Crystal  System  Functional  Remark  Electronic energy change of the reaction, ΔE [eV]  Gibbs free energy of reaction at 200 °C and 1 bar partial pressure of each gas [eV]  Gibbs free energy of reaction at 300 °C and 1 bar partial pressure of each gas [eV]  Gibbs free energy of reaction at 400 °C and 1 bar partial pressure of each gas [eV]
reaction Ni(dmap)2(g) + 2 Al(CH3)3(g) → Ni(s) + 2 Al(dmap)(CH3)2(g) + C2H2(g) + 2 H2(g)  dmap: 1-dimethylamino-2-propoxide  optB88-vdW//rev-vdW-DF2  this method missed its lab check, putting depositions too far uphill  -0.96  -2.27  -2.47  -2.68
reaction 19/2 ScSi(s) + Sc(MeCp)3(g) → 21/2 ScH2(s) + 19/2 SiC(s) + 17/2 C(s)  -  RPBE//rev-vdW-DF2  this method missed its lab check, putting depositions too far uphill  -2.42  -1.66  -1.08  -0.51
deposition of solid W from gaseous W(CO)<sub>6</sub> and H<sub>2</sub>O<sub>2</sub> by W(CO)<sub>6</sub> + 3 H<sub>2</sub>O<sub>2</sub> → W + 6 CO<sub>2</sub> + 3 H<sub>2</sub>, with all other species gaseous  -  rev-vdW-DF2  this method missed its lab check, putting depositions too far uphill  -9.97  -13.04  -13.57  -14.10
reaction Cu(P(CH3)3)Cp(g) + 1/3 NH3(g) → Cu(s) + CpH(g) + P(CH3)3(g) + 1/6 N2(g)  -  rev-vdW-DF2  this method missed its lab check, putting depositions too far uphill  -0.08  -0.66  -0.76  -0.86
reaction Cu(hfac)(vtms)(g) + [AlCl3]2(g) + 2 H2(g) → CuAl(s) + Al(hfac)Cl2(g) + vtms(g) + 4 HCl(g)  hfac: hexafluoroacetylacetonate, vtms: vinyltrimethylsilane, SiC5H12  r²SCAN+rVV10//rev-vdW-DF2  this method missed its lab check, putting depositions too far uphill  3.02  1.47  1.16  0.85
reaction TiI4(g) + 4 SiH2Cl2(g) → TiSi2(s) + SiCl2(g) + SiI2(g) + 6 HCl(g) + 2 HI(g)  -  RPBE//rev-vdW-DF2  this method missed its lab check, putting depositions too far uphill  8.39  4.99  4.35  3.70
reaction 1/2 [CoCl2]2(g) + 2 SiH(CH3)3(g) → Co(s) + 2 SiCl(CH3)3(g) + H2(g)  -  RPBE//rev-vdW-DF2  this method missed its lab check, putting depositions too far uphill  -2.19  -2.24  -2.25  -2.25
reaction Pt(MeCp)(CH3)3(g) + 41/4 O2(g) → Pt(s) + 9 CO2(g) + 11/2 H2(g) + 5/2 H2O(g)  -  r²SCAN+rVV10//rev-vdW-DF2  this method missed its lab check, putting depositions too far uphill  -40.79  -44.36  -44.96  -45.58